Simulation summary

SrCu2SiSe4 in I222, #23 by HSE06 with spin–orbit coupling -> electrical conductivity per relaxation time σ/τ of the undoped material at 600 K 8.1e-06 ×10¹⁸ per Ω m s, electrical conductivity per relaxation time σ/τ of the undoped material at 900 K 0.0010 ×10¹⁸ per Ω m s